First-principles data

a-InGaZnO4 obtained at a quenching rate of 3 K ps⁻¹, Ga atom (neighbours O at 1.78, 1.81, 1.86 and 2.00 Å; nearest metal Ga at 2.76 Å; 3.74 Å from the defect) at an O vacancy (charge +2; the missing O was bonded to 2 In, 1 Ga and 1 Zn; nearest metals Zn at 2.0 Å, In at 2.4 Å, Ga at 2.6 Å, In at 2.8 Å and Zn at 3.2 Å) / HSE06 on r²SCAN geometries (remark: such values missed their lab check; a learned potential made the glass) / gallium-71 quadrupolar coupling C_Q: 35.6 MHz / η_Q: 0.75
dissociation of adsorbed Ta(HBr)(NH2)Br2 to adsorbed Ta(NH2)Br2 and HBr on N-terminated ε-TaN(10-11) / optB88-vdW//rev-vdW-DF2 (remark: this method puts whole depositions too far uphill) / reaction energy with each species adsorbed separately: -0.52 eV
gas-phase reaction Te(iPr)2 + HF → Te(iPr)F + C3H8 / ωB97M(2)//PBE0-D3(BJ) (remark: not checked against measurements; the barrier from the reactants' complex may be much higher) / ΔH^‡ at 298 K for one step, referenced to isolated reactants: 216.6 kJ mol⁻¹
diamond cubic Si (Fd-3m, No. 227), V_Si–Ge_Si pair, spin-polarized, total moment 0 μB at charge state 0 and 1 μB at charge state -1, not the lowest-energy structure but a metastable one at charge state -1 / DD-r²SCAN (remark: the spin is unsure; a lower electronic state was found; such barriers missed their lab check, and real ones can be far lower) / E_b (Marcus), electron capture, q = 0: 0.11 eV / Marcus activation energy for hole capture by the defect in charge state -1: 0.37 eV
*CH3C(CH3)NH → *CH3C(CH3)N + *H over Mo(110) / harmonic transition-state theory on RPBE//rev-vdW-DF2 / log10 of the rate constant of the forward reaction in s⁻¹ at 200 °C: 9.2 / log10 of the rate constant of the forward reaction in s⁻¹ at 300 °C: 10.0 / log10 of the rate constant of the forward reaction in s⁻¹ at 400 °C: 10.6 / log10 of the reverse reaction rate per site in s⁻¹ at unit coverages and 300 °C: -0.9 / log10 of the reactive sticking coefficient at 300 °C: -1.2
gas-phase dissociative ionization e⁻ + SeMe(iPr) → Se(iPr) + CH3⁺ + 2 e⁻ / CCSD(T)//ωB97X-D3(BJ) (remark: not checked against measurements) / thermochemical threshold E_th(0 K): 12.45 eV
gas-phase reaction MgClI → MgCl + I / r²SCAN-D4//PBE0-D3(BJ) (remark: not checked against measurements) / ΔH_diss(298 K) of the bond: 321.0 kJ mol⁻¹
SiO2(101) (α-cristobalite) with a surface hydroxyl density of 4.9 nm⁻² in the form of single silanols, etch step (*CH2)(*O)2SiF + H2O(g) → (*O)2SiF(OH) + *CH3 (H2O breaking the Si-C back bond; CH2 in place of one of the site's O neighbours), lateral cell area of 1.63 nm² / r²SCAN+rVV10 (remark: this method missed its lab check on barriers) / activation energy E_a, referenced to the adsorbed state: 2.41 eV / energy of the transition state relative to the isolated reactants: 1.81 eV / reverse barrier: 1.94 eV
N on O's site in amorphous In-Ga-Zn oxide (In:Ga:Zn = 2:2:1), charge -1, as a nitride ion, with N bonded to Ga at 1.88 Å, Zn at 1.99 Å, In at 2.12 Å, Zn at 2.12 Å / r2SCAN meta-GGA (remark: a learned potential made the glass) / highest harmonic LVM wavenumber of the defect in a rigid host: 653 cm-1 / Bader charge of that N: -1.56 e
[IrCl(H2O)5]³⁺(aq), geometry: octahedral, multiplicity: 2 / ωB97M-V/SMD//B3LYP-D4 with no outer waters / net atomic charge of iridium from intrinsic atomic orbitals: 1.65 e / IAO partial charge on coordinated Cl: -0.25 e / ⟨q_IAO⟩ of the H₂O ligands: 0.32 e / maximum hydrogen IAO charge: 0.478 e / spin population ρ_s(Ir): 0.70
wet-etch reaction in which aqueous F⁻ breaks the Si-Si bond of silicon modeled as a SiH2(OH)-SiH2OH cluster, 3 added explicit waters, c(etchant) = 1 mol/L, along the associative path / ωB97M-V/SMD//B3LYP-D4 (remark: this method missed its lab check) / electronic energy of the product complex relative to the isolated reactants: -161.2 kJ mol⁻¹
substitutional I (Si site, 1.4 Å deep) in Si-terminated RhSi(011) (MnP prototype), crystal axes b, a, c in order of increasing length / rev-vdW-DF2 (remark: this method missed its lab check on pure metals; metastable, as the impurity lies over 1 eV lower away from the site; reference state: a whole plane shifted sideways, so it may depend on the slab's size) / ΔE_seg (this site minus the equivalent site at 4.2 Å depth): -0.13 eV
C-doped polar orthorhombic HfO2 (Pca2₁) with C on 3.12% of cation sites, 0 GPa, Hf31CO64 quasirandom supercell, single configuration / r²SCAN+rVV10 / average Z*_Born(C): 2.53 e / average Z*_Born(Hf): 5.18 e / average Z*_Born(O): -2.55 e
beta-Ga2O3 (C2/m, No. 12), Cu_Ga, octahedral Ga site, neutral, 2 unpaired electrons, 1e20 defects/cm³, axes b < c < a / HSE06 (partly with r²SCAN force constants) + T-matrix and Boltzmann transport (remark: the same calculation in r2SCAN missed its lab check; leaves out scattering by the defect's spin or reorientation) / lattice thermal conductivity κ_lat in the [100] direction at 300 K: 12.1 W/mK / lattice contribution to the thermal conductivity along [010] at 300 K: 19.4 W/mK / lattice thermal conductivity perpendicular to the ab plane at 300 K: 16.2 W/mK
CO adlayer on the Al-terminated θ-CuAl2(001) surface, simulation cell of 1.46 nm² in the surface plane / rev-vdW-DF2 / work function Φ at 0.7 nm⁻²: 4.15 eV / Δq_Bader per adsorbate (mean, negative for electron gain) at 0.7 nm⁻²: -2.55 e
slab model of the orthorhombic Pca21 Hf0.5Zr0.5O2 (011) surface (free-standing, 8 cation layers), polar axis c, Hf and Zr in alternate planes, at -1.5% biaxial strain, with 1 × (OH⁻ added on the positive face and H⁺ added on the negative face) per 36 Å² cell / r²SCAN+rVV10 (remark: not checked against measurements; rough, as the bare film leaves this phase) / reaction energy relative to the bare film per pair of charges added to the surfaces, with uptake of H2O (negative if favorable): -1.172 eV
amorphous HfO2 with 6.7 OH per nm², reaction [C4H12NSi]* + Ru(tmm)(CO)3 → [C4H12NSi]Ru(tmm)(CO)2* + CO (Ru(tmm)(CO)3 = tricarbonyl(trimethylenemethane)ruthenium) at a full inhibitor layer of bis(dimethylamino)dimethylsilane (bound by SiMe2(NMe2)2 + H* → SiC4H12N* + C2H7N; 1.7 per nm²), less one molecule per cell,, 1.19 nm² cell, gas at 10 Pa / transition-state theory on HSE06-D3(BJ)//r²SCAN+rVV10 (remark: not checked against measurements; an unconfirmed saddle; one patch of a glass that a learned potential made; with estimated vibrations) / log10 of the rate constant from the adsorbed state in s⁻¹ at 250 °C: -12.9
paired Al_Zr and V_O at the 180° DW on (010) in o-ZrO2 (Pca2_1), Pbca-like wall with tetragonal mode reversed and polar layers in registry, q = +1, defect pair at (0, 0, 0) and (-0.25, -0.25, 0.25) in the nonpolar parent cell, 3-fold coordinated O site, one pair per 54 Å² of wall / HSE06 on r²SCAN+rVV10 geometries (remark: not checked against measurements; uncorrected for its images' field, which can attract the wall) / domain-wall binding energy of the defect (positive = bound): 0.044 eV / abs(E_domain 1 − E_domain 2) of the defect: 0.000 eV
bare Si0.5Ge0.5(100) in the p(2×2) buckled-dimer reconstruction, C atom (in C2H6Al; bonded to 3 H and Al) of reacted AlMe3 (split into C2H6Al (on Ge and Si) and CH3 (on Si)), 0.82 nm⁻² coverage / r²SCAN ΔSCF on r²SCAN+rVV10 geometries (remark: not checked against measurements; one random arrangement of the alloy; other products may be lower) / C 1s core-level shift (CLS) referenced to C coordinated by 3 H and Al in the free AlMe3 molecule: -0.70 eV / C 1s XPS binding energy shift due to initial-state effects, relative to C attached to 3 H and Al in trimethylaluminum (TMA) vapor: 1.44 eV / final-state (screening) part of the C 1s shift (relative to C bonded to 3 H and Al in gaseous AlMe3): -2.14 eV
a-InGaZnO (In:Ga:Zn = 1:3:2), O atom (bonded to 3 Ga; 2.71 Å from the defect) at an O vacancy holding one H (charge -1; as H on metal; the missing O was bonded to 2 Ga and 1 Zn; nearest metals Zn at 1.2 Å, Ga at 1.8 Å, Ga at 2.2 Å, Zn at 3.1 Å and Zn at 3.6 Å) / HSE06 on r²SCAN geometries (remark: such values missed their lab check; a learned potential made the glass; metals trap two of the electrons, and in HSE06 such forms are almost never as stable as charge +1; includes a lasting rearrangement of the glass) / NQCC C_Q for ¹⁷O: 5.79 MHz
Ce-doped polar orthorhombic HfO2 (Pca2₁) with Ce on 6.25% of cation sites, epitaxial constraint: polar phase (001), biaxial strain -3%, orientation of lowest energy for this phase, 1 SQS, Hf30Ce2O64 / r²SCAN+rVV10 / average AIM (Bader) charge of Ce: 2.41 e / average AIM (Bader) charge of Hf: 2.73 e / average AIM (Bader) charge of O: -1.35 e
gaseous InMe, name: methylindium / r²SCAN-D4//ωB97X-D3(BJ) (remark: not checked against measurements; more diffuse functions might bind the anion more) / electron affinity E(optimized neutral) − E(optimized anion): 0.30 eV / VDE of the anion: 0.28 eV
H-terminated 4H-SiC(000-1), reaction SiH2(g) + H* → SiH3* (insertion in a surface bond) at a surface C atom, 0.98 nm² slab cell / rev-vdW-DF2//r²SCAN+rVV10 (remark: not checked against measurements) / E_a (relative to the adsorbed state): 0.50 eV / reverse barrier: 2.77 eV
a-InGaZnO (In:Ga:Zn = 1:3:6), Zn atom (bonded to 3 O; to 4 O without the defect; 1.87 Å from the defect) at an O vacancy (charge 0; the missing O was bonded to 1 Ga and 3 Zn; nearest metals Ga at 1.6 Å, Zn at 1.6 Å, Zn at 1.9 Å, Zn at 2.5 Å and Zn at 3.3 Å) / r2SCAN meta-GGA (remark: such values missed their lab check; a learned potential made the glass) / ⁶⁷Zn C_Q: 19.6 MHz / η_Q: 0.66